First-principles data

At the r²SCAN+rVV10 level, a Cl atom (bonded to Al and 2 Ni of the surface) of reacted GeCl4 (split into Cl3Ge (on Al and Ni) and Cl (on Al and Ni)) on pristine NiAl(110) (coverage = 1.08/nm2) (remark: other products may be lower) shows a Cl(adsorbate)-Al(surface) bond distance of 2.31 angstrom, a smallest r(Cl–Ni) to a substrate atom of 2.43 angstrom, a longest Cl–Ni bond length to the surface of 2.49 angstrom and a vertical distance above the highest heavy atom of the adsorbate-free surface of 1.7 angstrom.